{"compound": "gaseous Pd(acac)2⁻", "system": "doublet, anion of: bis(acetylacetonato)palladium", "method": "ωB97X-D3(BJ)", "Pd-O distance (center to ligand) [Å]": 2.216, "smallest O-Pd-O angle [degrees]": 86, "largest O-Pd-O angle [degrees]": 180}
{"compound": "gaseous Pd(tfac)2", "system": "tfac: trifluoroacetylacetonato", "method": "PBE0-D3(BJ)", "Pd-O distance (centre to ligand) [Å]": 1.976, "intrinsic atomic orbital charge on the central Pd [e]": 0.90, "Bader charge on the central Pd [e]": 1.02}